DFT results

RPBE + harmonic transition-state theory on rescaled rev-vdW-DF2 geometries and vibrations predicts that out-diffusion of H at Si-terminated C49-TiSi2(021) (axes a < c < b, the most weakly bound atom of an adsorbed layer of 9.8 H atoms/nm² (8 per cell), with the others left on the surface, from its most stable site 2.37 to 4.73 Å deep to that up to 2.37 Å deep, no tunneling) (remark: not checked against measurements; the real surface would probably be partly covered by its own adatoms; metastable, as a structure with another adatom moved lies lower; a lower minimum on the inner side makes the barrier from there higher; the saddle leads to a state with another adatom moved) has a log₁₀ rate constant (s⁻¹) at 200 °C of 13.0, a log₁₀ rate constant (s⁻¹) at 300 °C of 13.1 and a log₁₀ rate constant (s⁻¹) at 400 °C of 13.1.